Calculated properties

According to rev-vdW-DF2, AlH(CH3)Cl adsorbed on η2-CuAl(001) terminated by Al and Cu (axes b < c < a) (remark: this method missed its lab check on binding energies) has a Gibbs free energy change on adsorption (harmonic) at 200 °C and 10 Pa of -0.69 eV, a Gibbs free energy change on adsorption (harmonic) at 300 °C and 10 Pa of -0.42 eV and a Gibbs free energy change on adsorption (harmonic) at 400 °C and 10 Pa of -0.15 eV. According to LAK on r2SCAN geometries, an O atom (bonded to 1 In, 1 Ga and 1 Zn; to 1 In, 2 Ga and 1 Zn without the defect; 2.88 Å from the defect) at interstitial H (charge -1; as a hydroxyl; nearest metals Ga at 2.4 Å, Ga at 2.8 Å, Zn at 2.8 Å, In at 2.9 Å and In at 3.1 Å) in a-In–Ga–Zn–O with cation ratio In:Ga:Zn = 2:3:1 (remark: such values missed their lab check; a learned potential made the glass; it may ionize in a larger cell; metals trap two of the electrons, and in HSE06 such forms are almost never as stable as charge +1; includes a lasting rearrangement of the glass) has a ¹⁷O C_Q of 5.01 MHz. At the DLPNO-CCSD(T)/CBS//B3LYP-D4 plus ωB97M-V/SMD solvation level, the aqueous cleavage of the Si-N bond of Si(NH2)F2-NHSiH3 (a cluster model of silicon nitride) by two HF (3 further explicit waters, etchant at 1 mol/L, its parts already together, associative path) (remark: this method missed its lab check; in ωB97M-V/SMD it lies below a neighboring minimum, so is no barrier from that side) shows a Gibbs free energy of TS3 (2 H transfers) relative to the separated reactants at 25 °C of -42.7 kJ/mol. At the r2SCAN molecular dynamics level, the recoil ejection of OH from the surface of amorphous HfO2 with 6.7 OH per nm² (kick along the outward normal to the group OH as a whole, which has 2 O-Hf bonds to the surface and whose O lies 1.41 Å below the highest atom, 1.19 nm² cell at 0 K) (remark: not checked against measurements; a learned potential made the glass) shows an estimated kinetic energy of outward center-of-mass motion of escaped OH for a recoil of 8.147 eV of 0.49 eV and an estimated kinetic energy of outward center-of-mass motion of escaped OH for a recoil of 9.287 eV of 1.70 eV. According to optB88-vdW on rev-vdW-DF2 geometries, an ordered monolayer of the phosphonic acid C8H19O3P (R-PO(OH)2 → RPO3H* + H*, R = octyl, H* on a surface anion) on clean (100) facet of MgO (3.79 × 10¹⁴ molecules/cm², 1 per cell) (remark: this kind of calculation missed its lab check; such changes were mostly too negative) has a work function shift relative to the uncoated surface, from the vacuum potential step in the absence of band bending of 1.00 eV. According to RPBE//rev-vdW-DF2, CH3NH* → CH3* + NH* on Al-terminated NiAl(100) has an activation energy (Ea) relative to the adsorbed reactant state of 2.18 eV. At the HSE06-D3(BJ)//r2SCAN+rVV10 level, the reaction O-H* + Co(iPr-amd)2 → O-Co(iPr-amd)* + HiPr-amd (first ligand exchange; iPr-amd = N,N'-diisopropylacetamidinato) on hydroxylated α-Al2O3(0001), with 15.3 bridging OH per nm² (1.37 nm² cell) (remark: r2SCAN+rVV10 missed its lab check on barriers; the path ends above the lowest product, and the step's own rise may be far lower) shows a maximum uphill energy along the full pathway through desorption, from any state to any later one of 1.19 eV. According to PBEsol on HSE06 geometries, a pair made of a Ge substitutional on Al and a S substitutional on N in w-AlN (charge -1, spin 1/2, about Cs symmetry, nucleus: S with 3 Al at 2.18 to 2.20 Å and 1 Ge at 2.52 Å, part of the defect, 2.52 Å from the atom with the most spin) has a N↑ − N↓ in the atom's Voronoi cell of 0.126 electrons. According to r²SCAN, a Zn atom (bonded to 5 O; to 4 O without the defect; 2.69 Å from the defect) at interstitial H (charge -1; as a hydroxyl; nearest metals Zn at 2.4 Å, Zn at 2.7 Å, Zn at 2.7 Å, In at 2.8 Å and In at 2.9 Å) in amorphous InZnO_x (In/Zn = 2/1) (remark: such values missed their lab check; a learned potential made the glass; it may ionize in a larger cell; metals trap two of the electrons, and in HSE06 such forms are almost never as stable as charge +1; includes a lasting rearrangement of the glass) has a ⁶⁷Zn quadrupole coupling constant (C_Q) of 9.0 MHz and an EFG asymmetry parameter η of 0.55. At the rev-vdW-DF2 level, the reaction SiH4* + F* → SiH3* + HF* on Si-terminated MnP-type RhSi(011) (axes b < a < c) precovered with 10.1 F per nm² (1.58 nm² cell) (remark: this method missed its lab check on clean surfaces' barriers; the surface itself rearranges; the layer rearranges into a lower form than its reference; an adsorbed state may be short-lived; it may split as it lands; the layer has a lower arrangement that the search missed; the barrier may be too high, as the path starts above the reactants' lowest state; may include a further rebuilding of the surface) shows an activation energy relative to the separately adsorbed reactants of 2.31 eV. At the HSE06-D3(BJ)//r2SCAN+rVV10 level, the reaction OH* + N2H4 → NHNH2* + H2O (surface group's replacement) on hydroxylated bixbyite In2O3(111) with 3.4 bridging OH/nm² (periodic surface cell, 1.78 nm²) (remark: not checked against measurements; the barrier may be largely the molecule's release from another site) shows an activation barrier from the adsorbed state of 0.79 eV, a transition-state energy relative to the separated reactants of -0.56 eV, an energy barrier of the reverse surface reaction, from adsorbed products of 0.44 eV and a maximum uphill energy along the full pathway through desorption, from any state to any later one of 1.00 eV. At the r²SCAN level, a pair made of an Ag substitutional on Zn and an Al substitutional on Zn in wurtzite ZnO (#186) (charge +1, C1 symmetry, local vibrational mode: the 4th highest of 8, mostly of atoms other than the defect's Al) shows a proportion of the vibrational mode's kinetic energy carried by an O neighbour 1.80 Å away from the Al of the defect (greater share of 2 such neighbours) of 0.32, a fraction of the mode's kinetic energy on an O atom 1.80 Å from the defect's Al (smaller fraction of 2 such atoms) of 0.32, a normalized kinetic energy distribution (KED) weight in the mode for a neighboring O atom 1.79 Å away from the defect's Al of 0.22, a normalized kinetic energy distribution (KED) weight in the mode for a neighboring O atom 1.75 Å away from the defect's Al of 0.07 and a fractional contribution of the defect's aluminum atom to the kinetic energy of the mode of 0.04. According to ωB97X-D3(BJ), the pre-reaction complex of the gas-phase ligand exchange Al(C2H5)Cl2 + Zn(C2H5)2 → Al(C2H5)2Cl + Zn(C2H5)Cl (spin multiplicity 1) has a d(Zn–Cl) for the bond formed by the reaction of 2.82 Å and a Mayer bond order for the zinc–chlorine bond established in the course of the reaction of 0.14. At the r2SCAN+rVV10 level, the etch step F2(g) → F (on a further Si) + F (on the site's neighbour Ge and the site's own Si), with the surface's Ge-Si (the named bond) parted (the first reaction of F2 near the Si-Ge back bond of (*Ge)2(*GeF)SiF; Ge in place of three of the site's Si neighbours) on Si(100)-(2×1):F with one F per dimer atom (supercell cross-section 1.18 nm²) (remark: its k-points omit Γ, so the gap may be too wide) shows a slab valence band maximum (VBM) including surface states, relative to vacuum, before reaction of -6.84 eV and an energy of the lowest unoccupied state of the initial slab, referenced to vacuum of -5.39 eV. At the HSE level, gadolinium- and titanium-doped Pca2_1 Hf0.5Zr0.5O2 with the two dopants on 6.25% and 3.12% of the cation sites respectively and 1.56% of the O sites vacant for charge compensation (0 GPa, Zr15Hf14Gd2TiO63 quasirandom supercell, single configuration, single domain, 1-axis on the long axis, 3-axis on the polarization vector as defined from cubic fluorite) (remark: not checked against measurements) shows an elastic stiffness constant C44 of 81 GPa, an elastic stiffness constant C55 of 51 GPa and an elastic stiffness constant C66 of 109 GPa. At the r2SCAN on HSE06 geometries level, Sn on Zr's site in monoclinic ZrO2 (P21/c) (charge -1, spin 1/2, about C1 symmetry, nucleus: O with 2 Zr at 2.01 to 2.12 Å and 1 Sn at 2.07 Å, 2.07 Å from the atom with the most spin) (remark: this charge is never the stable one) shows an e²qQ/h for ¹⁷O of -2.01 MHz and a N↑ − N↓ in the atom's Voronoi cell of 0.060 electrons.